Calculated properties

compound	space group	theory	result
SrAuZn	P6̄m2	r2SCAN meta-GGA	unscreened plasma energy of free electrons 5.59 eV; least unscreened plasma energy over polarisations 4.30 eV; lowest plasmon 4.21 eV; width of clear window above plasmon 0.00 eV; plasmonic quality −ε1/ε2 at 633 nm 0.54; sunlight absorbed by an opaque piece 32 %
Fe₅Co₄Ge	C2/m	r2SCAN meta-GGA	shear modulus 109 GPa; Young's modulus 274 GPa; Poisson ratio 0.25; density 8.45 g/cm³; hydrostatic bulk modulus 185 GPa; universal anisotropy index 0.62
Sc3Fe4Si4	Immm	r2SCAN meta-GGA	mean Bader charge (Sc) 1.55 e; mean Bader charge (Fe) -0.19 e; mean Bader charge (Si) -0.98 e
Na₂AcNpO₆	P2₁/c	r2SCAN meta-GGA	distance to the next conduction band 0.00 eV; hole mass 4.0 m_e; hole density of states mass 7.2 m_e; effective density of valence states at 300 K 4.9e+20 per cm³; distance to the next valence band 0.00 eV
LaFeGe3	Cmmm	r2SCAN meta-GGA	resistivity times mean free path along worst axis 117 ×10⁻¹⁶ Ω m²
KSn₂VBr₈	P1̄	r2SCAN+U+rVV10	field gradient Vzz (K) -1.66 ×10²¹ V/m²; field gradient's asymmetry (K) 0.63; quadrupole coupling size (K) 2.42 MHz; highest NQR line (K) 1.29 MHz; field gradient Vzz (Sn) -7.11 ×10²¹ V/m²; field gradient's asymmetry (Sn) 0.24
Yb₂Cu₃(TeO₃)₄Cl₄	P1̄	r2SCAN+U+rVV10	magnetic moment 0.0 μB per atom
KMnCmWO₆	P2₁	r2SCAN+U	quadrupole coupling size (Mn) 5.54 MHz; highest NQR line (Mn) 1.47 MHz; field gradient Vzz (W) 5.12 ×10²¹ V/m²; field gradient's asymmetry (W) 0.68
Na₂TlBiSe₄	P2/m	r2SCAN+rVV10	electrons per atom (filled shells, Tl 6s) 1.2; band centre from the valence band top (filled shells, Tl 6s) -5.94 eV; electrons per atom (filled shells, Tl 6p) 1.5; electrons per atom (filled shells, Bi 6s) 2.0; band centre from the valence band top (filled shells, Bi 6s) -9.79 eV; electrons per atom (filled shells, Bi 6p) 2.2
RbBiNiCl₆	P312	r2SCAN+U+rVV10	site moments (Ni) 1.70 μB; site moments (Cl) 0.04 μB
TaNi₂B₂	Cmc2₁	r2SCAN meta-GGA	interband ε2 (0.5 eV) 48; interband ε2 (0.75 eV) 57; interband ε2 (1 eV) 39; interband ε2 (1.25 eV) 35; interband ε2 (1.5 eV) 29; interband ε2 (2 eV) 21
TlPb₃Br₇	C2/m	r2SCAN shifted to the HSE06 gap+SOC	refractive index at long wavelengths 2.36; electronic permittivity 5.57; refractive index at 589 nm 2.56; birefringence at long wavelengths 0.141; birefringence at 589 nm 0.220; Abbe number 7.7
Sr₄N₂HI	R3̄m	r2SCAN meta-GGA	distance to the next valence band 0.00 eV
Ba₅SnCl₅	C2/m	r2SCAN+rVV10	volume 38 Å³ per atom
antifluorite lithium sulfide	-	r2SCAN shifted to the HSE06 gap	refractive index at long wavelengths 1.94; electronic permittivity 3.76; refractive index at 589 nm 1.99; Abbe number 26; onset of direct absorption at 1 per μm 5.36 eV; theoretical onset above band gap 1.02 eV
Ca₂TeO₅	C2/c	HSE06 hybrid DFT	theoretical least direct gap 4.67 eV; theoretical band gap with spin-orbit coupling 4.48 eV; theoretical least direct gap with spin-orbit coupling 4.68 eV